Simulation summary

zinc-blende GaAs, Ca_Ga by hybrid DFT (HSE06) → r_min(Ca–As), charge state q = +1 2.78 Å, Δr(Ca) from the lattice site, q = +1 1.10 Å, r_min(Ca–As), charge state q = 0 2.69 Å, Δr(Ca) from the lattice site, q = 0 0.77 Å, r_min(Ca–As), charge state q = -1 2.66 Å, Δr(Ca) from the lattice site, q = -1 0.30 Å
zinc-blende InAs (space group F-43m, no. 216), Ca_In by hybrid DFT (HSE06) → r_min(Ca–As), charge state q = 0 2.78 Å, Δr(Ca) from the lattice site, q = 0 0.60 Å